With DFT (r2SCAN), we obtain for Zn$_{2}$Au$_{5}$Sr$_{5}$ [#12] a unscreened plasma energy of free electrons of 3.47 eV, a least unscreened plasma energy over polarisations of 3.36 eV, a lowest plasmon of 8.21 eV, a plasmonic quality −ε1/ε2 at 633 nm of 0.71, a sunlight absorbed by an opaque piece of 36 % and a daylight through a 10 nm film of 42 %.
With r2SCAN+rVV10, we obtain for C27H18Br2 [C2] an electron mass (at 6° from the normal to the ab plane) of 4.2 m_e, an electron mass (at 6° from a) of 9.6 m_e and an electron mass (along b) of 25 m_e.
With DFT (r2SCAN), we obtain for Au$_{9}$AgMn$_{2}$ [#123] a largest spin moment within a sphere of 4.38 μB.
Calculations on AlInN$_{2}$ [#33] with DFT (r2SCAN) yield an electrons per atom (filled shells, N 2p) of 4.4 and a band centre from the valence band top (filled shells, N 2p) of -2.10 eV.
With DFT (r2SCAN), we obtain for Cu$_{2}$NiLa$_{3}$ [#62] a field gradient Vzz (Ni) of 5.96 ×10²¹ V/m², a field gradient's asymmetry (Ni) of 0.36, a quadrupole coupling size (Ni) of 23.3 MHz and a highest NQR line (Ni) of 11.9 MHz.
Calculations on Eu$_{2}$Ba$_{3}$Si$_{2}$N$_{6}$ [#15] with DFT (r2SCAN) yield a volume of 17.8 Å³/atom.
With r2SCAN+rVV10, we obtain for C10H8BrNO3 [P21] an electron mass (along b) of 3.0 m_e and an electron mass (along a) of 4.8 m_e.
With DFT (r2SCAN), we obtain for PtNb$_{4}$Ti$_{4}$ [#69] an electrons per atom (filled shells, Ti 3d) of 2.8, a band centre from the Fermi level (filled shells, Ti 3d) of -1.40 eV, an electrons per atom (filled shells, Nb 4d) of 4.4, a band centre from the Fermi level (filled shells, Nb 4d) of -1.76 eV, an electrons per atom (filled shells, Pt 5d) of 8.8 and a band centre from the Fermi level (filled shells, Pt 5d) of -4.40 eV.
With DFT (r2SCAN), we obtain for Li2CaThS4 [P2/m] a hole mass (at 18° from the normal to the bc plane) of 0.67 m_e, a hole mass (along b) of 3.2 m_e and a hole mass (at 18° from c) of 3.5 m_e.
With DFT (r2SCAN), we obtain for Bi$_{2}$Ti$_{4}$Hf$_{3}$ [#12] a formation energy of -0.08 eV/atom.
Calculations on Au$_{5}$Ag$_{6}$Pd [#12] with DFT (r2SCAN) yield a reflectance (450 nm) of 50 %, a reflectance (550 nm) of 65 %, a reflectance (633 nm) of 74 % and a reflectance (650 nm) of 76 %.
Calculations on YbTl3 [Pm-3m] with DFT (r2SCAN) yield a reflectance (450 nm) of 77 %, a reflectance (550 nm) of 84 %, a reflectance (633 nm) of 87 % and a reflectance (650 nm) of 87 %.